First-principles data

amorphous In-Zn-O with In:Zn = 2:1, In atom (bonded to 6 O; 3.05 Å from the defect) at interstitial H (charge -1; as H on metal; nearest metals In at 2.0 Å, In at 2.1 Å, In at 2.8 Å, In at 3.0 Å and Zn at 3.0 Å) | r2SCAN (remark: not checked against measurements; a learned potential made the glass; usually not the lowest form at this charge; includes a lasting rearrangement of the glass; without the cell's charged background, about 0.2 eV higher per unit of positive charge; with the core hole its sign may differ) | In 1s BE shift (initial state only) vs. mean In BE of the defect-free film 0.24 eV | ΔE_B(In 1s, initial state) with respect to the same site in the defect-free cell 0.15 eV
non-crystalline In–Ga–Zn oxide with [In]:[Ga]:[Zn] = 2:1:3, In atom (bonded to 6 O; 2.87 Å from the defect) at an O vacancy holding two H (charge +2; as one H on metal and a hydroxyl; the missing O was bonded to 4 In; nearest metals In at 2.2 Å, In at 2.2 Å, In at 2.5 Å, Zn at 3.0 Å and In at 3.1 Å) | r2SCAN (remark: not checked against measurements; a learned potential made the glass; includes a lasting rearrangement of the glass; without the cell's charged background, about 0.2 eV higher per unit of positive charge; with the core hole its sign may differ) | In 1s BE shift (initial state only) vs. mean In BE of the defect-free film 0.11 eV | ΔE_B(In 1s, initial state) with respect to the same site in the defect-free cell 0.35 eV
non-crystalline In–Ga–Zn oxide with [In]:[Ga]:[Zn] = 2:3:1, In atom (bonded to 5 O; 2.65 Å from the defect) at interstitial H (charge +1; as a hydroxyl; nearest metals Ga at 2.4 Å, Ga at 2.5 Å, In at 2.7 Å, Ga at 2.9 Å and Ga at 3.0 Å) | r2SCAN (remark: not checked against measurements; a learned potential made the glass; without the cell's charged background, about 0.2 eV higher per unit of positive charge; with the core hole its sign may differ) | In 1s BE shift (initial state only) vs. mean In BE of the defect-free film 0.40 eV | ΔE_B(In 1s, initial state) with respect to the same site in the defect-free cell 0.12 eV
amorphous In-Ga-O with In:Ga = 1:1, In atom (bonded to 5 O; 3.99 Å from the defect) at an O vacancy holding two H (charge +2; as one H on metal and a hydroxyl; the missing O was bonded to 3 Ga; nearest metals Ga at 1.9 Å, Ga at 2.0 Å, Ga at 2.4 Å, In at 3.3 Å and Ga at 3.3 Å) | r2SCAN (remark: not checked against measurements; a learned potential made the glass; without the cell's charged background, about 0.2 eV higher per unit of positive charge; with the core hole its sign may differ) | In 1s BE shift (initial state only) vs. mean In BE of the defect-free film -0.13 eV | ΔE_B(In 1s, initial state) with respect to the same site in the defect-free cell 0.03 eV
non-crystalline In–Ga–Zn oxide with [In]:[Ga]:[Zn] = 1:1:2, In atom (bonded to 6 O; 2.65 Å from the defect) at interstitial H (charge +1; as a hydroxyl; nearest metals Zn at 2.4 Å, In at 2.6 Å, In at 2.7 Å, Zn at 2.9 Å and Zn at 3.0 Å) | r2SCAN (remark: not checked against measurements; a learned potential made the glass; without the cell's charged background, about 0.2 eV higher per unit of positive charge; with the core hole its sign may differ) | In 1s BE shift (initial state only) vs. mean In BE of the defect-free film 0.48 eV | ΔE_B(In 1s, initial state) with respect to the same site in the defect-free cell 0.38 eV
amorphous In-Zn oxide (In:Zn = 1:1), In atom (bonded to 5 O; 3.03 Å from the defect) at interstitial H (charge -1; as a hydroxyl; nearest metals Zn at 2.5 Å, Zn at 2.7 Å, In at 2.8 Å, In at 2.8 Å and In at 3.0 Å) | r2SCAN (remark: not checked against measurements; a learned potential made the glass; it may ionize in a larger cell; metals trap two of the electrons, and in HSE06 such forms are almost never as stable as charge +1; without the cell's charged background, about 0.2 eV higher per unit of positive charge; with the core hole its sign may differ) | In 1s BE shift (initial state only) vs. mean In BE of the defect-free film -0.19 eV | ΔE_B(In 1s, initial state) with respect to the same site in the defect-free cell 0.05 eV
amorphous In-Ga-Zn oxide (In:Ga:Zn = 3:1:1), In atom (bonded to 5 O; 3.17 Å from the defect) at an O vacancy holding one H (charge -1; as H on metal; the missing O was bonded to 2 In, 1 Ga and 1 Zn; nearest metals Zn at 2.0 Å, Ga at 2.1 Å, In at 2.3 Å, In at 2.5 Å and In at 3.2 Å) | r2SCAN (remark: not checked against measurements; a learned potential made the glass; it may ionize in a larger cell; metals trap two of the electrons, and in HSE06 such forms are almost never as stable as charge +1; without the cell's charged background, about 0.2 eV higher per unit of positive charge; with the core hole its sign may differ) | In 1s BE shift (initial state only) vs. mean In BE of the defect-free film 0.21 eV | ΔE_B(In 1s, initial state) with respect to the same site in the defect-free cell -0.25 eV
amorphous In-Ga-Zn oxide (In:Ga:Zn = 3:2:1), In atom (bonded to 6 O; 3.97 Å from the defect) at an O vacancy (charge 0; the missing O was bonded to 2 In, 1 Ga and 1 Zn; nearest metals Zn at 1.5 Å, Ga at 1.7 Å, In at 2.2 Å, In at 2.7 Å and In at 3.2 Å) | r2SCAN (remark: not checked against measurements; a learned potential made the glass; with the core hole its sign may differ) | In 1s BE shift (initial state only) vs. mean In BE of the defect-free film 0.24 eV | ΔE_B(In 1s, initial state) with respect to the same site in the defect-free cell 0.07 eV
amorphous In-Zn-O with In:Zn = 1:2, In atom (bonded to 6 O; 2.85 Å from the defect) at interstitial H (charge -1; as H on metal; nearest metals In at 1.9 Å, In at 2.0 Å, Zn at 2.8 Å, In at 2.9 Å and Zn at 3.1 Å) | r2SCAN (remark: not checked against measurements; a learned potential made the glass; usually not the lowest form at this charge; without the cell's charged background, about 0.2 eV higher per unit of positive charge; with the core hole its sign may differ) | In 1s BE shift (initial state only) vs. mean In BE of the defect-free film 0.27 eV | ΔE_B(In 1s, initial state) with respect to the same site in the defect-free cell -0.20 eV
amorphous In-Ga oxide (In:Ga = 2:1), In atom (bonded to 5 O; 3.76 Å from the defect) at an O vacancy holding one H (charge +1; as H on metal; the missing O was bonded to 2 In and 1 Ga; nearest metals Ga at 2.0 Å, In at 2.1 Å, In at 2.2 Å, In at 3.4 Å and In at 3.6 Å) | r2SCAN (remark: not checked against measurements; a learned potential made the glass; includes a lasting rearrangement of the glass; without the cell's charged background, about 0.2 eV higher per unit of positive charge; with the core hole its sign may differ) | In 1s BE shift (initial state only) vs. mean In BE of the defect-free film -0.35 eV | ΔE_B(In 1s, initial state) with respect to the same site in the defect-free cell 0.03 eV
amorphous In-Zn-O with In:Zn = 5:1, In atom (bonded to 5 O; 3.35 Å from the defect) at interstitial H (charge -1; as H on metal; nearest metals In at 1.8 Å, In at 2.1 Å, In at 2.8 Å, In at 3.1 Å and In at 3.2 Å) | r2SCAN (remark: not checked against measurements; a learned potential made the glass; usually not the lowest form at this charge; without the cell's charged background, about 0.2 eV higher per unit of positive charge; with the core hole its sign may differ) | In 1s BE shift (initial state only) vs. mean In BE of the defect-free film -0.25 eV | ΔE_B(In 1s, initial state) with respect to the same site in the defect-free cell -0.03 eV